At the PET-MAD-S 1.6 (machine-learned potential) level, ordered AlP0.4As0.2Sb0.4 in R3m, #160 (R3m ordering, 21% unlike pairs) shows a transverse speed of sound in a polycrystal of 3.198 km/s and an elastic Debye temperature of 365.0 K.
According to HSEsol, aluminium trichloride in R-3, #148 (in the unit cell of CoCl3) has a calculated smallest direct gap of 6.699 eV.
At the rMS-RPBEl level, PdPt3Si4 in Cm, #8 shows a density of states within about 0.4 eV of the Fermi level of 0.247 states/eV per atom.
At the rVV10 level, C20H16Br2 in P-1, #2 (P = 4.5 GPa) shows a hole mass (harmonic mean over directions) of 1.974 m_e.
At the r²SCAN+rVV10 level, LaIrPtSi2 in P4/nmm shows an energy of formation of -1.18 eV/atom.
At the DFT (PBEsol) level, Fe4NiGa2 in R-3m, #166 (-0.75% (0001) biaxial strain) shows a net moment of 1.18 μB/atom.
According to DFT (PBEsol), Li2USe3 in C2/m, #12 has a shear modulus (Hill average) of 22.00 GPa, a Young's modulus (Hill average) of 55.43 GPa, a largest spin moment on one atom of 1.864 μB, a Poisson's ratio (Hill average) of 0.260, a longitudinal speed of sound in a polycrystal of 3.280 km/s and a transverse speed of sound in a polycrystal of 1.869 km/s.
At the BLYP level, CsNaOsO4 in I-4, #82 shows a mean electron mass of 3.92 m_e.